Calculated properties

| formula | space group | system | theory | remark | result |
|---|---|---|---|---|---|
| gas-phase formation of TiClF3 and HCl from TiCl2F2 and HF by protonolysis | - | - | transition-state theory with Eckart tunneling on PBE0-D3(BJ)//ωB97X-D3(BJ) | the same calculation in ωB97M-V missed its lab check on rates | log10 of the high-pressure-limit rate constant (cm³ molecule⁻¹ s⁻¹) at 100 °C -16.4; log10 of the high-pressure-limit rate constant (cm³ molecule⁻¹ s⁻¹) at 200 °C -15.7; log10 of the high-pressure-limit rate constant (cm³ molecule⁻¹ s⁻¹) at 300 °C -15.2; log10 of the high-pressure-limit rate constant (cm³ molecule⁻¹ s⁻¹) at 400 °C -14.9 |
| amorphous In-Ga oxide (In:Ga = 2:1) | - | O atom (bonded to 3 In and 1 Ga; 3.98 Å from the defect) at interstitial H (charge -1; as a hydroxyl; nearest metals Ga at 2.4 Å, In at 2.5 Å, In at 2.7 Å, In at 2.9 Å and In at 3.0 Å) | DFT (r2SCAN) | such values missed their lab check; a learned potential made the glass; the structure isn't a minimum in HSE06; it may ionize in a larger cell; metals trap two of the electrons, and in HSE06 such forms are almost never as stable as charge +1 | C_Q (e²qQ/h) of ¹⁷O -2.45 MHz; EFG tensor asymmetry 0.55 |
| a shorted capacitor of polar (Pca21) Hf0.5Zr0.5O2 (001) between Ni(110) electrodes | - | 8 cation planes thick, ordered alloy, fcc Ni strained to fit the film, abrupt single-domain model, polarization counted from cubic fluorite | LDA on r²SCAN+rVV10 geometries | the same calculation in r2SCAN+rVV10 missed its lab check; includes any change in the interface's bonding | switching-induced shift of the electron injection barrier (P away from minus toward the electrode) -0.87 eV |
| Ga on W's site in amorphous W4N | - | mean over sites | PBEsol on r²SCAN geometries | not checked against measurements; a learned potential made the glass; some hops end in hardly any well; sites were chosen for an easy hop of the host's atom | ΔE‡ for the hop into a neighboring W vacancy 0.32 eV; vacancy-hop activation energy relative to W self-diffusion (migration barrier difference minus binding energy) -0.66 eV |
| rutile TiO2 | #136 | Pt_Ti, q = +2, S = 1, approximate C1 symmetry | DD-PBE0 on HSE06 geometries | - | spin population summed over all O atoms 1.57 electrons; spin population summed over all Pt atoms 0.52 electrons; spin population summed over all Ti atoms -0.09 electrons |
| orthorhombic antipolar ZrO2 (space group No. 61, Pbca) containing holmium on 6.25% of its cation sites and charge-balancing oxygen vacancies on 1.56% of its O sites | - | no applied stress, one SQS realization with cell contents Zr30Ho2O63 | r²SCAN+rVV10 | not checked against measurements | relative energy (polar Pca2_1 phase = 0) -9.0 meV per formula unit |
| one Pt adatom on freestanding perfect 1H-WSe2 monolayer with the in-plane lattice expanded by 2% biaxially | - | - | RPBE on r²SCAN+rVV10 geometries | the same calculation in r2SCAN+rVV10 missed its lab check | binding strength at the deepest site, measured from the isolated atom (positive if bound) 1.92 eV |
| a-HfSiO4 | - | reaction Hf-O + CH3OH → Hf-OCH3 + H-O of one molecule with one Hf-O bond, at the activated complex for one 1.87 Å bond taken because it yields a low product, the attacked Hf being bonded to 6 O and the leaving O to 2 Hf at an angle of 149° to that bond | r²SCAN+rVV10 | a learned potential made the glass; other bonds change too; the attacked bond doesn't fully break | imaginary vibrational frequency with the remaining glass atoms frozen 791 1/cm; r(Hf_attacked–O_leaving) 2.00 angstrom; separation between the Hf under attack and the incoming molecule's O 2.20 angstrom; distance between the attacking molecule's oxygen and the transferring hydrogen 1.11 angstrom; distance d(O–H) between the leaving and transferred atoms 1.40 angstrom |
| β-phase Ga2O3 (010) facet with a hydroxyl layer of 5.8 terminally bound and 5.8 bridge-bonded OH per nm² | - | Zr atom (in C6H18N3Zr; bonded to 3 N, and to 4 O of the surface) of the adsorbed product of the step O-H* + Zr(NMe2)4 → O-Zr(NMe2)3* + HNMe2, surface concentration Γ = 0.73 nm⁻² | r²SCAN on r²SCAN+rVV10 geometries | the product may have lower forms | Bader charge on Zr in the ground state 2.51 e; final-state Bader charge of Zr, including the core-hole charge 2.46 e; Bader electron gain ΔN of the adsorbate in response to core ionization (overestimates the transferred charge) 0.34 |
| otherwise H-terminated InN(0001) | - | reaction AlCH3(g) + NH2* → NH(AlH(CH3))* (insertion in a surface bond) at a surface In atom, H on 3 of every 4 surface atoms, including a neighbouring In, 1.30 nm² slab cell | RPBE//r²SCAN+rVV10 | not checked against measurements; the path was followed in a higher electronic state; the surface rearranged as it relaxed | relative energy of the transition state (zero = separated reactants) -1.57 eV; E_a,rev (from an intermediate) 0.74 eV |
| monoclinic (P21/c) Hf0.5Zr0.5O2 with Al on 3.12% of the cation sites and H on 1.56% of the anion sites | - | stress-free, one quasi-random Zr16Hf15AlO63H cell | HSE06 on r²SCAN+rVV10 geometries | not checked against measurements | theoretical bandgap energy (counting any defect levels) 5.3 eV |
| oxygen vacancy with incorporated nitrogen near the interface between amorphous SiO2 and the amorphous InGaZnO4 beneath it | - | z = 1.3 Å into amorphous InGaZnO4, with z = 0 at interface 1 | DFT (r2SCAN) | one site in one model; a metastable level in HSE06; the glass itself may hold the carrier; the passivant doesn't stay bonded at the defect; includes a wider rearrangement of the stack; an unsure charge correction; the same calculation in HSE06 missed its lab check | (+5/+4) charge transition level above the VBM of amorphous InGaZnO4 0.92 eV |